Calculated properties

transition-state theory on optB88-vdW//r²SCAN+rVV10 gives the reaction Si(nBu)(OH)3 → C4H11O3Si* + H* (by O-H scission, opening one of the surface's Si-O bonds; Si(nBu)(OH)3 = butyltrihydroxysilane) on a-SiO2 with a surface OH coverage of 4.1 per nm² (1.45 nm² slab cell, gas phase at 10 Pa) (remark: r2SCAN+rVV10 missed its lab check on sticking probabilities; one patch of a glass that a learned potential made; the slab has a lower form) a Arrhenius activation energy of the reaction from the adsorbed state (250 °C) of 0.97 eV, a log10 of the rate constant of the reaction from the adsorbed state in s⁻¹ (250 °C) of 4.0, a log10 of the reverse rate constant in s⁻¹ (250 °C) of 2.1 and a log10 of the forward rate per site in s⁻¹, ignoring the reverse reaction (250 °C) of 2.4.
transition-state theory on r²SCAN+rVV10 predicts that the reaction [C2H5O]* + Mo(NtBu)2(NMe2)2 → NMe2* + [C2H5O]Mo(NtBu)2(NMe2) (Mo(NtBu)2(NMe2)2 = bis(tert-butylimido)bis(dimethylamido)molybdenum) at a full inhibitor layer of ethanol (bound by EtOH → C2H5O* + ½ H2; 5.9 per nm²) on clean (110) surface of molybdenum (1.54 nm² slab cell, gas phase at 10 Pa) (remark: not checked against measurements; from a constrained structure, not a true saddle; with estimated vibrations) has a Arrhenius activation energy of the reaction from the adsorbed state (250 °C) of 1.56 eV, a log10 of the prefactor of the reaction from the adsorbed state in s⁻¹ (250 °C) of 9.5, a log10 of the rate constant of the reaction from the adsorbed state in s⁻¹ (250 °C) of -5.5, a log10 of the reverse rate constant in s⁻¹ (250 °C) of 6.6 and a log10 of the reaction probability per collision (250 °C) of -19.0.
transition-state theory on r²SCAN+rVV10 gives the reaction [C5H7O2]* + Mo(NMe2)4 → NMe2* + [C5H7O2]Mo(NMe2)3 (Mo(NMe2)4 = tetrakis(dimethylamido)molybdenum) at a full inhibitor layer of acetylacetone (enol) (bound by Hacac + NH2* → C5H7O2* + NH3; 3.4 per nm²) on amorphous Si3N4 with 4.3 NH2 and 4.3 NH per nm² (1.16 nm² cell, gas at 10 Pa) (remark: not checked against measurements; from a constrained structure, not a true saddle; its edge-sharing tetrahedra may be unusually reactive; one patch of a glass that a learned potential made; the slab has a lower form; with estimated vibrations) a Arrhenius activation energy of the reaction from the adsorbed state (250 °C) of 5.46 eV, a log10 of the prefactor of the reaction from the adsorbed state in s⁻¹ (250 °C) of 13.1, a log10 of the rate constant of the reaction from the adsorbed state in s⁻¹ (250 °C) of -39.6 and a log10 of the reaction probability per collision (250 °C) of -50.6.
transition-state theory on r²SCAN+rVV10 predicts that the reaction RuO4 → RuO3* + O* at a full inhibitor layer of benzotriazole (bound by benzotriazole → C6H4N3* + ½ H2; 5.0 per nm²), less one molecule per cell, on clean TiN (100) facet (1.78 nm² slab cell, gas phase at 10 Pa) (remark: not checked against measurements; from a constrained structure, not a true saddle; the adsorbed precursor is ionized, so this holds only at about one per cell; the rate leaves out the wait in a deeper state, so may be far too fast; the top may be a constrained point on the way into the layer; with estimated vibrations) has a Arrhenius activation energy of the reaction from the adsorbed state (250 °C) of 0.89 eV, a log10 of the prefactor of the reaction from the adsorbed state in s⁻¹ (250 °C) of 12.1 and a log10 of the rate constant of the reaction from the adsorbed state in s⁻¹ (250 °C) of 3.5.
transition-state theory on r²SCAN+rVV10 gives the reaction MoO2Cl2 → MoO2Cl* + Cl* at a full inhibitor layer of (dimethylamino)trimethylsilane (bound by SiMe3(NMe2) → SiC4H12N* + CH3*; 0.9 per nm²) on clean a-Al2O3 surface (1.11 nm² slab cell, gas phase at 10 Pa) (remark: not checked against measurements; one patch of a glass that a learned potential made; with estimated vibrations) a Arrhenius activation energy of the reaction from the adsorbed state (400 °C) of 1.34 eV, a log10 of the prefactor of the reaction from the adsorbed state in s⁻¹ (400 °C) of 13.2, a log10 of the rate constant of the reaction from the adsorbed state in s⁻¹ (400 °C) of 3.2, a log10 of the reverse rate constant in s⁻¹ (400 °C) of 6.7 and a log10 of the forward rate per site in s⁻¹, ignoring the reverse reaction (400 °C) of 1.2.
transition-state theory on rev-vdW-DF2//r²SCAN+rVV10 gives the reaction HfCl4 → HfCl3* + Cl* at a full inhibitor layer of benzaldehyde (bound by benzaldehyde → C7H5O* + ½ H2; 2.5 per nm²), less one molecule per cell, on clean (0001) surface of ruthenium (1.57 nm² slab cell, gas phase at 10 Pa) (remark: not checked against measurements; an unconfirmed saddle; the inhibitors move aside, over an unknown barrier; with estimated vibrations) a Arrhenius activation energy of the reaction from the adsorbed state (250 °C) of 0.84 eV, a log10 of the rate constant of the reaction from the adsorbed state in s⁻¹ (250 °C) of 5.0 and a log10 of the forward rate per site in s⁻¹, ignoring the reverse reaction (250 °C) of 3.2.
transition-state theory on rev-vdW-DF2//r²SCAN+rVV10 gives the reaction Ru(tmm)(CO)3 → Ru(tmm)(CO)2* + CO (Ru(tmm)(CO)3 = tricarbonyl(trimethylenemethane)ruthenium) at a full inhibitor layer of 3-hexyne (bound by hexyne + H* → C6H11*; 2.5 per nm²), less one molecule per cell, on amorphous HfO2 with 6.7 OH per nm² (1.19 nm² cell, gas at 10 Pa) (remark: not checked against measurements; one patch of a glass that a learned potential made; with estimated vibrations) a Arrhenius activation energy of the reaction from the adsorbed state (250 °C) of 2.10 eV, a log10 of the rate constant of the reaction from the adsorbed state in s⁻¹ (250 °C) of -7.1, a log10 of the reverse rate constant in s⁻¹ (250 °C) of 11.3 and a log10 of the reaction probability per collision (250 °C) of -19.1.
transition-state theory on r²SCAN+rVV10 gives the reaction [S]* + Mo(CO)6 → [S]Mo(CO)5* + CO at a full inhibitor layer of benzenethiol (bound by PhSH → C6H5* + S* + ½ H2; 2.0 per nm²) on clean (110) surface of tungsten (1.48 nm² slab cell, gas phase at 10 Pa) (remark: not checked against measurements; from a constrained structure, not a true saddle; with estimated vibrations) a Arrhenius activation energy of the reaction from the adsorbed state (250 °C) of 0.29 eV, a log10 of the prefactor of the reaction from the adsorbed state in s⁻¹ (250 °C) of 13.1, a log10 of the rate constant of the reaction from the adsorbed state in s⁻¹ (250 °C) of 10.3, a log10 of the reverse rate constant in s⁻¹ (250 °C) of 1.7 and a log10 of the reaction probability per collision (250 °C) of -4.6.
transition-state theory on r²SCAN+rVV10 gives the reaction HfCl4 → HfCl3* + Cl* at a full inhibitor layer of acetic acid (bound by AcOH → C2H3O2* + ½ H2; 6.7 per nm²) on bare Cu(111) (1.48 nm² cell, gas at 10 Pa) (remark: not checked against measurements; from a constrained structure, not a true saddle; the inhibitors move aside, over an unknown barrier; the top may be a constrained point on the way into the layer; with estimated vibrations) a Arrhenius activation energy of the reaction from the adsorbed state (250 °C) of 0.48 eV, a log10 of the prefactor of the reaction from the adsorbed state in s⁻¹ (250 °C) of 13.5, a log10 of the rate constant of the reaction from the adsorbed state in s⁻¹ (250 °C) of 8.8, a log10 of the reverse rate constant in s⁻¹ (250 °C) of -2.2 and a log10 of the reaction probability per collision (250 °C) of 0.0.